## perovskite-phase SrTiO3 with Ba occupying 4 of the Sr sites in 8 formula units, one quasi-random cell, (110) film at 0% biaxial strain, space group Cc, pseudocubic axes a ≤ b, single domain at 0 K and fixed strain
PBEsol results
remark: the same calculation in r2SCAN+rVV10 missed its lab check; for one orientation of the dopants; seems to include a switch that may be irreversible; the cell is polar, so this may be a frozen ferroelectric's response; omits the quantum motion that keeps real SrTiO3 non-polar
large-signal out-of-plane permittivity over ±1 MV/cm: 341
induced out-of-plane polarisation at a field of 1 MV/cm, in the stiffer sense: 6.00 μC/cm2
ESD (1 MV/cm, field normal to film, stiffer sense): 2.80 J/cm³

## perovskite BaTiO3 supercell of 8 formula units with 1 Ti replaced by In and 1 H added interstitially, most favorable arrangement found, cell and ions relaxed, space group P1, pseudo-cubic axes with a ≤ b ≤ c, monodomain fixed-strain response at 0 K
LDA results
remark: the same calculation in r2SCAN+rVV10 missed its lab check; seems to include a switch that may be irreversible; the cell is polar, so this may be a frozen ferroelectric's response
εr along a between E = −1 and +1 MV/cm: 181
induced polarization P_ind (1 MV/cm, E ∥ a, stiffer sense): 15.54 μC/cm2
dielectric energy density under 1 MV/cm applied in the less polarizable sense along a: 5.07 J/cm³
dielectric polarisation induced along a by a 1 MV cm⁻¹ field in the higher-permittivity sense: 16.32 μC/cm2
stored energy density ∫E dP from 0 to 1 MV/cm along a, in the softer sense: 8.13 J/cm³